Computed values

Formula  Symmetry  System  Method  Remark  Result
non-crystalline In–Ga–Zn oxide with [In]:[Ga]:[Zn] = 1:3:6  -  Zn atom (bonded to 5 O at 1.96 to 2.16 Å), defect-free, quenched sample 2  LAK on r2SCAN geometries  such values missed their lab check; a learned potential made the glass; the sign means little, as η is near 1  C_Q(⁶⁷Zn) 3.8 MHz
reaction cyclo[CCCHCHCH]* → CHCHCHCC* on Ni-terminated δ-Ni2Si(100) (axes b < a < c)  -  -  r2SCAN+rVV10//rev-vdW-DF2  the same calculation in rev-vdW-DF2 missed its lab check  Ea from the adsorbed reactant 1.32 eV
reaction SiH4* + Cl* → SiH3* + HCl* on Co/Si-terminated CoSi(100) precovered with 8.5 Cl per nm²  -  1.17 nm² cell  optB88-vdW//rev-vdW-DF2  not checked against measurements; the surface itself rearranges; the layer rearranges into a higher form than its reference, and a lower one may exist  reaction energy with each species adsorbed separately 0.06 eV
gas-phase reaction ZnCpMe → ZnCp + Me  -  -  a collision-limit estimate on CCSD(T)//PBE0-D3(BJ)  not checked against measurements  common logarithm of an upper bound on the high-pressure-limit rate constant in s⁻¹ at 200 °C -15.9; common logarithm of an upper bound on the high-pressure-limit rate constant in s⁻¹ at 300 °C -9.9; common logarithm of an upper bound on the high-pressure-limit rate constant in s⁻¹ at 400 °C -5.7
gas-phase reaction Ru(dmpd)2 + H2 → Ru(dmpd)H + Hdmpd  -  dmpd: 2,4-dimethylpentadienyl  transition-state theory on CCSD(T)//PBE0-D3(BJ)  not checked against measurements; the saddle lies below the separated products; oxidative addition wasn't searched  log10 of the effective first-order rate constant in s⁻¹ for 100 Pa of coreactant at 200 °C -14.3; log10 of the effective first-order rate constant in s⁻¹ for 100 Pa of coreactant at 300 °C -9.7; log10 of the effective first-order rate constant in s⁻¹ for 100 Pa of coreactant at 400 °C -6.5
amorphous In-Ga-O with In:Ga = 1:1  -  O atom (bonded to 1 In and 2 Ga; 3.56 Å from the defect) at an O vacancy (charge +2; the missing O was bonded to 2 In and 1 Ga; nearest metals In at 2.1 Å, In at 2.7 Å, Ga at 3.0 Å, Ga at 3.1 Å and Ga at 3.2 Å)  LAK on r2SCAN geometries  such values missed their lab check; a learned potential made the glass; includes a lasting rearrangement of the glass  ¹⁷O QCC (C_Q) 4.85 MHz
diamond cubic Si  Fd3̄m  Ni_Si, in its lowest form at each charge  HSE  the spin is unsure  lowest principal elastic dipole moment at charge 0 (positive sign: defect expands the lattice) -10.3 eV; second-largest principal component of the elastic dipole tensor for charge state 0 (positive if the defect expands the lattice) -10.0 eV; elastic dipole tensor, max. principal value (q = 0, > 0 for expansion) 4.9 eV
homonuclear pair of neutral titanium atoms in isolation  -  lowest electronic state found, head-on collision, by centre-of-mass energy  scalar-relativistic ωB97M-V  not checked against measurements  closest-approach distance at 1000 eV 0.4899 Å; closest-approach distance at 3000 eV 0.3281 Å
AlF₃/α-AlF₃(011̄2) with one AlF₃ unit added  -  reaction Al(CO)* + 3 F* → AlF3(CO)(g) at the added Al atom (originally bonded to 5 F), 1.92 nm² cell  HSE06-D3(BJ)//r2SCAN+rVV10  not checked against measurements; a state may be metastable  desorption energy (E_des) of the etch product 2.43 eV
InGaZnO₄ (amorphous, quench rate = 3 K/ps)  -  Ga atom (bonded to 4 O; 3.06 Å from the defect) at an O vacancy holding one H (charge -1; as H on metal; the missing O was bonded to 2 Ga and 2 Zn; nearest metals Zn at 1.3 Å, Zn at 1.6 Å, Ga at 2.3 Å, In at 2.8 Å and Ga at 3.2 Å)  r²SCAN  not checked against measurements; a learned potential made the glass; it may ionize in a larger cell; metals trap two of the electrons, and in HSE06 such forms are almost never as stable as charge +1; without the cell's charged background, about 0.2 eV higher per unit of positive charge; with the core hole its sign may differ  initial-state Ga 1s core-level binding energy shift relative to the Ga average in the defect-free film 0.25 eV; initial-state ΔBE(Ga 1s) vs. the same atom without the defect -0.02 eV
[RuF₂(H₂O)₄]⁺ cation in water  -  octahedral, doublet  B3LYP-D4/C-PCM with no outer waters  -  r(Ru–F) 1.939 Å; shortest ruthenium–water bond length 2.080 Å; largest Ru–Ow bond distance 2.101 Å
perovskite-phase SrHfO₃  -  (110) film at -2% biaxial strain, space group Pnma, pseudocubic axes a ≤ b  LDA  not checked against measurements  unit-cell dimension a 4.035 Å; unit-cell dimension b 4.035 Å; c-axis length 3.956 Å; unit-cell volume per formula unit (V/Z) 64.35 Å³; avg. ∠M–X–M (X = anion linking MX₆ octahedra) 154.3 degrees; largest departure of a unit-cell angle from 90° 2.2 degrees